First-principles data

Q: What does r2SCAN meta-GGA give for rhombohedral Ba-Pd-Pt-Ga compound BaPdPtGa (space group R3m)?
A: The average Bader volume of Ba is 27.8 Å3, the average Bader volume of Pd is 22.9 Å3, the average Bader volume of Pt is 26.3 Å3 and the average Bader volume of Ga is 17.3 Å3.

Task: estimate the r2SCAN meta-GGA result for BaPdAuGa2 (space group P4/nmm).
Answer: average Bader volume of Ba 25.2 Å3, average Bader volume of Pd 24.4 Å3, average Bader volume of Au 25.2 Å3 and average Bader volume of Ga 17.7 Å3

Task: estimate the r2SCAN meta-GGA result for cubic Ta-V-Cr compound TaVCr4 (space group F-43m).
Answer: average Bader volume of Ta 15.5 Å3, average Bader volume of V 11.0 Å3 and average Bader volume of Cr 12.9 Å3

Task: estimate the r²SCAN+rVV10 result for monoclinic AlNSCl3 (space group P2_1/c).
Answer: average Bader volume of Al 4.4 Å3, average Bader volume of N 14.3 Å3, average Bader volume of S 18.9 Å3 and average Bader volume of Cl 34.0 Å3

Q: What does r2SCAN meta-GGA give for rhombohedral AgRuO3 (silver ruthenium oxide) (space group R-3c)?
A: The average Bader volume of Ag is 17.5 Å3, the average Bader volume of Ru is 10.1 Å3 and the average Bader volume of O is 12.0 Å3.

Q: What does r2SCAN meta-GGA give for hexagonal Ni2SnGe (nickel tin germanide) (space group P-6m2)?
A: The average Bader volume of Ni is 13.1 Å3, the average Bader volume of Sn is 18.6 Å3 and the average Bader volume of Ge is 16.8 Å3.

Q: What does r2SCAN meta-GGA give for Ba6NiAg (space group P-31c)?
A: The average Bader volume of Ba is 52.2 Å3, the average Bader volume of Ni is 48.7 Å3 and the average Bader volume of Ag is 55.5 Å3.

Task: estimate the r²SCAN+rVV10 result for monoclinic TeSe2 (space group P2).
Answer: average Bader volume of Te 32.5 Å3 and average Bader volume of Se 27.6 Å3

Task: estimate the r²SCAN+rVV10 result for monoclinic Ba2Y3Te6 (barium yttrium telluride) (space group C2/m).
Answer: average Bader volume of Ba 29.2 Å3, average Bader volume of Y 16.9 Å3 and average Bader volume of Te 49.2 Å3

Q: What does r²SCAN+rVV10 give for BaSm2S4 (space group Pnma)?
A: The average Bader volume of Ba is 26.0 Å3, the average Bader volume of Sm is 17.9 Å3 and the average Bader volume of S is 31.0 Å3.

Task: estimate the r2SCAN meta-GGA result for hexagonal Sr-La-Pd-In compound SrLaPd4In2 (space group P-6m2).
Answer: average Bader volume of Sr 19.8 Å3, average Bader volume of La 22.0 Å3, average Bader volume of Pd 23.8 Å3 and average Bader volume of In 22.7 Å3

Task: estimate the r2SCAN meta-GGA result for tetragonal Nb-V-Ni compound NbVNi2 (space group P4/mmm).
Answer: average Bader volume of Nb 13.7 Å3, average Bader volume of V 10.4 Å3 and average Bader volume of Ni 13.5 Å3

Task: estimate the r2SCAN meta-GGA result for cubic Nb-Mo compound NbMo (space group Pm-3m).
Answer: average Bader volume of Nb 15.1 Å3 and average Bader volume of Mo 18.3 Å3

Task: estimate the r2SCAN meta-GGA result for cubic V6InSb (vanadium indium antimonide) (space group Pm-3).
Answer: average Bader volume of V 13.4 Å3, average Bader volume of In 21.8 Å3 and average Bader volume of Sb 24.4 Å3

Task: estimate the r2SCAN meta-GGA result for Fe2NiIr (space group Pmmm).
Answer: average Bader volume of Fe 10.2 Å3, average Bader volume of Ni 12.2 Å3 and average Bader volume of Ir 17.5 Å3

Task: estimate the r2SCAN meta-GGA result for orthorhombic Li-Tl compound Li2Tl (space group Cmcm).
Answer: average Bader volume of Li 4.1 Å3 and average Bader volume of Tl 48.6 Å3

Task: estimate the r2SCAN meta-GGA result for Sc4AsSe3 (space group Cmmm).
Answer: average Bader volume of Sc 11.4 Å3, average Bader volume of As 29.6 Å3 and average Bader volume of Se 29.5 Å3

Q: What does r²SCAN+rVV10 give for monoclinic C7H6HgI2N2 (space group P2_1/c)?
A: The average Bader volume of Hg is 26.4 Å3, the average Bader volume of C is 10.2 Å3, the average Bader volume of N is 14.0 Å3, the average Bader volume of H is 6.4 Å3 and the average Bader volume of I is 48.8 Å3.

Q: What does r²SCAN+rVV10 give for Sr2HfS4 (space group P21/m)?
A: The average Bader volume of Sr is 19.4 Å3, the average Bader volume of Hf is 14.1 Å3 and the average Bader volume of S is 34.0 Å3.

Task: estimate the r2SCAN meta-GGA result for orthorhombic Fe2AuO (iron gold oxide) (space group Ima2).
Answer: average Bader volume of Fe 10.3 Å3, average Bader volume of Au 22.6 Å3 and average Bader volume of O 10.2 Å3

Task: estimate the r²SCAN+rVV10 result for NpCl4F (space group I4/m).
Answer: average Bader volume of Np 16.8 Å3, average Bader volume of Cl 32.4 Å3 and average Bader volume of F 16.2 Å3

Q: What does r²SCAN+rVV10 give for triclinic C11H7ClN4O (space group P-1)?
A: The average Bader volume of C is 8.8 Å3, the average Bader volume of H is 5.9 Å3, the average Bader volume of O is 17.4 Å3, the average Bader volume of N is 16.6 Å3 and the average Bader volume of Cl is 28.5 Å3.

Task: estimate the r2SCAN meta-GGA result for monoclinic Fe-Rh-Pt compound Fe6Rh5Pt (space group P2/m).
Answer: average Bader volume of Fe 10.2 Å3, average Bader volume of Rh 16.4 Å3 and average Bader volume of Pt 18.7 Å3

Q: What does r2SCAN meta-GGA give for La5Mg4In (space group P4/mmm)?
A: The average Bader volume of La is 31.4 Å3, the average Bader volume of Mg is 30.0 Å3 and the average Bader volume of In is 37.8 Å3.